Relaxed structures from a DFT study of Zr(NEtMe)4 adsorbed on bare hexagonal La2O3(0001)

They can include metastable forms and reference structures, such as a clean host or a free molecule. Learned potentials proposed many of the starting structures, and made any amorphous part.

A slab (C12H32La36N4O54Zr), relaxed in r2SCAN+rVV10 with the first 45 atoms held:
139
Lattice="11.7859 0 0 -5.893 10.2069 0 0 0 34" pbc="T T F"
O 1.963 1.134 5
O 5.891 1.134 5
O 9.82 1.134 5
O -0.001 4.536 5
O 3.927 4.536 5
O 7.856 4.536 5
O -1.966 7.938 5
O 1.963 7.938 5
O 5.891 7.938 5
La -0.001 2.267 5.603
La 3.928 2.267 5.603
La 7.856 2.267 5.603
La -1.965 5.67 5.603
La 1.963 5.67 5.603
La 5.892 5.67 5.603
La -3.93 9.072 5.603
La -0.001 9.072 5.603
La 3.928 9.072 5.603
O 3.926 0 7.106
O 7.855 0 7.106
O 11.784 0 7.106
O 1.962 3.402 7.106
O 5.891 3.402 7.106
O 9.819 3.402 7.106
O -0.002 6.805 7.106
O 3.926 6.805 7.106
O 7.855 6.805 7.106
La 1.96 1.131 8.585
La 5.888 1.131 8.585
La 9.817 1.131 8.585
La -0.005 4.533 8.585
La 3.924 4.533 8.585
La 7.853 4.533 8.585
La -1.969 7.936 8.585
La 1.96 7.936 8.585
La 5.888 7.936 8.585
O -0.004 2.265 9.241
O 3.924 2.265 9.241
O 7.853 2.265 9.241
O -1.968 5.668 9.241
O 1.96 5.668 9.241
O 5.889 5.668 9.241
O -3.933 9.07 9.241
O -0.004 9.07 9.241
O 3.924 9.07 9.241
O 1.986 1.15 11.024
O 5.868 1.142 11.045
O 9.822 1.102 11.021
O -0.031 4.547 11.009
O 3.914 4.488 11.034
O 7.894 4.551 11.024
O -1.968 7.912 11.031
O 1.977 7.945 11.047
O 5.857 7.967 11.037
La -0.003 2.272 11.709
La 3.92 2.254 11.712
La 7.871 2.27 11.674
La 1.947 5.647 11.674
La -1.955 5.666 11.698
La 5.889 5.665 11.664
La -3.933 9.086 11.676
La -0.011 9.069 11.667
La 3.917 9.081 11.697
O 7.792 0.073 13.147
O 6.037 3.492 13.123
O 3.92 6.638 13.138
O 7.727 6.88 13.144
O -1.991 10.082 13.143
O 0.088 0.114 13.227
O 9.864 3.284 13.202
O 1.8 3.437 13.214
O 0.076 6.816 13.158
La 5.96 1.103 14.604
La 7.801 4.51 14.626
La 3.922 4.605 14.628
La 1.919 7.889 14.596
La 5.952 7.905 14.629
La -1.976 7.996 14.624
La 1.984 1.123 14.743
La 9.79 1.098 14.717
La -0.019 4.581 14.751
O 3.992 2.277 14.912
O -2.026 5.718 15.02
O 3.908 8.999 14.976
O 7.848 2.27 15.321
O 1.969 5.686 15.343
O 5.887 5.672 15.332
O -3.92 9.062 15.343
O 0.015 9.075 15.25
O -0.034 2.271 15.564
H -0.038 7.035 16.88
H -1.789 10.132 16.937
H 3.705 2.978 17.088
H 2.155 3.812 17.11
H 4.8 8.854 17.125
H -5.569 9.898 17.132
H 2.508 9.922 17.231
H 9.445 3.353 17.329
H -2.472 5.095 17.277
N 10.254 0.677 17.522
N 2.034 1.727 17.504
N -0.49 4.356 17.546
C 2.733 3.01 17.596
C 5.248 9.724 17.626
H 7.774 2.08 17.655
Zr -0.069 2.245 17.691
C -1.929 4.277 17.769
C 4.096 0.364 17.939
H 4.76 1.233 17.938
C -0.33 6.831 17.913
C 8.932 0.29 18.015
H -1.411 6.972 17.998
C 0.098 5.432 18.339
H 1.187 5.37 18.258
C 2.678 0.733 18.363
H -3.822 10.03 18.357
C 8.044 1.425 18.485
H 0.152 7.586 18.539
H 2.918 3.321 18.635
H -1.372 9.832 18.62
H 5.45 9.442 18.671
H -2.186 4.271 18.84
H 3.163 9.782 18.844
H 7.125 1.011 18.904
H 8.538 2.01 19.262
H 2.699 1.091 19.405
H -0.158 5.298 19.402
N -0.107 2.133 19.814
H 1.426 3.578 19.912
H 10.321 0.593 20.102
C 0.823 2.95 20.571
C 10.949 1.25 20.704
H -0.131 0.597 21.25
H 1.52 2.335 21.166
H 9.411 2.683 21.248
H 0.323 3.633 21.272
C 10.064 1.956 21.735
H 9.438 1.229 22.257
H -1.135 2.483 22.488

A slab (C12H32La36N4O54Zr), relaxed in r2SCAN+rVV10 with the first 45 atoms held:
139
Lattice="11.7859 0 0 -5.893 10.2069 0 0 0 34" pbc="T T F"
O 1.963 1.134 5
O 5.891 1.134 5
O 9.82 1.134 5
O -0.001 4.536 5
O 3.927 4.536 5
O 7.856 4.536 5
O -1.966 7.938 5
O 1.963 7.938 5
O 5.891 7.938 5
La -0.001 2.267 5.603
La 3.928 2.267 5.603
La 7.856 2.267 5.603
La -1.965 5.67 5.603
La 1.963 5.67 5.603
La 5.892 5.67 5.603
La -3.93 9.072 5.603
La -0.001 9.072 5.603
La 3.928 9.072 5.603
O 3.926 0 7.106
O 7.855 0 7.106
O 11.784 0 7.106
O 1.962 3.402 7.106
O 5.891 3.402 7.106
O 9.819 3.402 7.106
O -0.002 6.805 7.106
O 3.926 6.805 7.106
O 7.855 6.805 7.106
La 1.96 1.131 8.585
La 5.888 1.131 8.585
La 9.817 1.131 8.585
La -0.005 4.533 8.585
La 3.924 4.533 8.585
La 7.853 4.533 8.585
La -1.969 7.936 8.585
La 1.96 7.936 8.585
La 5.888 7.936 8.585
O -0.004 2.265 9.241
O 3.924 2.265 9.241
O 7.853 2.265 9.241
O -1.968 5.668 9.241
O 1.96 5.668 9.241
O 5.889 5.668 9.241
O -3.933 9.07 9.241
O -0.004 9.07 9.241
O 3.924 9.07 9.241
O 1.938 1.116 11.031
O 5.908 1.123 11.005
O 9.817 1.156 11.025
O 0.026 4.502 11.049
O 7.806 4.516 11.03
O 3.929 4.558 11.019
O 1.942 7.925 11.031
O 5.912 7.928 11.031
O -1.958 7.981 11.047
La -0.003 2.245 11.698
La 3.925 2.265 11.709
La 7.843 2.255 11.684
La -1.98 5.663 11.66
La 1.976 5.663 11.684
La 5.876 5.676 11.692
La -3.935 9.075 11.693
La 0.011 9.095 11.688
La 3.925 9.074 11.657
O 9.738 3.486 13.124
O -0.057 6.724 13.138
O -3.831 6.762 13.097
O 3.916 6.883 13.131
O 2.031 10.19 13.133
O 5.816 10.154 13.134
O 4.009 0.176 13.237
O 2.095 3.32 13.237
O 5.717 3.316 13.256
La 9.751 1.099 14.612
La 7.896 4.543 14.618
La -0.025 4.576 14.606
La -1.945 7.888 14.594
La 2.02 7.926 14.598
La 5.873 7.992 14.59
La 5.817 1.084 14.784
La 1.904 1.178 14.768
La 3.987 4.524 14.758
O -0.097 2.291 15.068
O 5.935 5.731 15.075
O -3.896 9.05 15.09
O 0.044 9.011 15.124
O 7.821 2.258 15.209
O 1.972 5.673 15.179
O -1.96 5.665 15.323
O 3.927 9.072 15.331
O 3.862 2.288 15.688
H 1.48 4.086 16.916
H 7.306 3.676 17.082
H -5.586 10.169 17.156
H 3.13 5.72 17.293
H 4.807 6.284 17.328
H -2.137 8.425 17.264
H 7.045 1.514 17.382
H 7.015 5.421 17.381
H -0.254 2.21 17.493
H -0.4 8.173 17.544
H -3.947 9.596 17.464
H 1.146 9.962 17.505
N 1.715 1.495 17.56
C 1.218 0.142 17.762
N 4.539 4.233 17.786
C 7.081 4.433 17.841
C 4.085 5.609 17.814
N 5.164 0.681 17.867
C 6.611 0.675 17.935
Zr 3.752 2.255 17.871
C 1.045 3.869 17.899
C 0.675 2.405 18.047
H 0.169 4.514 18.02
C -1.345 8.434 18.02
H 7.912 4.435 18.55
C 5.778 4.075 18.552
H 1.777 4.177 18.651
C -1.292 9.811 18.678
H 3.943 5.984 18.841
H -1.599 7.665 18.753
H -4.98 10.162 18.803
H 5.864 3.029 18.901
H 6.975 0.743 18.974
H -2.319 10.071 18.961
H 0.468 2.197 19.109
H 5.713 4.664 19.478
H -0.742 9.745 19.63
N 3.321 2.466 19.968
H 2.226 0.667 20.118
H 3.835 4.475 20.182
C 2.631 1.455 20.75
C 3.544 3.631 20.806
H 1.782 1.888 21.303
H 2.595 3.927 21.29
H 3.276 0.967 21.495
H 5.548 3.131 21.468
C 4.595 3.44 21.902
H 4.752 4.37 22.454
H 4.292 2.678 22.621

The free adsorbate (C12H32N4Zr), relaxed in r2SCAN+rVV10:
49
C12H32N4Zr
Zr 0.087 -0.132 -0.221
C -0.492 4.115 -0.116
C -1.235 2.792 0.057
N -0.686 1.701 -0.719
C -0.86 1.837 -2.151
H 0.56 3.996 0.15
H -0.544 4.474 -1.145
H -0.926 4.885 0.525
H -2.298 2.94 -0.203
H -1.21 2.5 1.111
H -1.915 1.996 -2.426
H -0.275 2.66 -2.585
H -0.531 0.921 -2.665
C -1.45 -0.334 3.743
C -0.522 -1.078 2.785
N 0.154 -0.221 1.831
C 1.137 0.663 2.43
H -2.201 0.231 3.185
H -0.901 0.366 4.374
H -1.966 -1.037 4.4
H 0.22 -1.642 3.375
H -1.102 -1.816 2.222
H 0.69 1.423 3.084
H 1.687 1.204 1.649
H 1.88 0.108 3.023
C -3.212 -0.607 -0.298
C -2.523 -1.837 -0.862
N -1.078 -1.74 -0.826
C -0.464 -2.963 -1.304
H -2.983 0.284 -0.886
H -2.895 -0.418 0.732
H -4.295 -0.742 -0.293
H -2.842 -2.724 -0.289
H -2.871 -2.01 -1.895
H 0.625 -2.9 -1.253
H -0.729 -3.176 -2.352
H -0.777 -3.833 -0.707
C 3.484 -2.188 -1.52
C 2.858 -1.296 -0.449
N 2.013 -0.234 -0.967
C 2.735 0.756 -1.736
H 4.036 -3.011 -1.06
H 4.184 -1.627 -2.14
H 2.717 -2.606 -2.174
H 3.664 -0.872 0.175
H 2.256 -1.921 0.227
H 2.081 1.597 -1.973
H 3.12 0.361 -2.686
H 3.597 1.153 -1.176
